Simulation summary

- H_i in the interfacial region of GeO2 on Ge(111), distance to interface 1 = 2.2 Å, in a-GeO2, CN(O) = 1 at q = +1, CN(O) = 1 at q = -1: r2SCAN meta-GGA (remark: one site in one model; one charge is only metastable; the H stays a proton, with its electrons on the stack's own atoms; the same calculation in HSE06 missed its lab check) transition level above valence band of Ge (+1/0) 0.52 eV
- a Ge vacancy near the interface of Al2O3 on Ge(001), 7.6 Å into the Ge from interface 1, the upper (001) face of Ge against Al2O3, at a site bonded to 4 Ge: HSE06 hybrid DFT (remark: one site in one model; a nearby site is lower; a lower state of another sort isn't counted; not converged with the cell's size; this method missed its lab check) transition level above valence band of Ge (-2/-3) 0.62 eV, transition level below conduction band of Ge (-2/-3) 0.05 eV, transition level above valence band of amorphous Al2O3 (-2/-3) 2.90 eV, transition level below conduction band of amorphous Al2O3 (-2/-3) 2.54 eV
- a Ge dangling bond (backed by two Ge and one O) with added SH near the interface of HfO2 on Ge(001), 0.3 Å into the Ge from interface 2, the lower (001) face of Ge against HfO2: HISS (remark: one site in one model; a metastable level in HSE06; a lower structure may be missing; the passivant also bonds to other atoms; the same calculation in HSE06 missed its lab check) transition level above valence band of Ge (+2/+1) 0.89 eV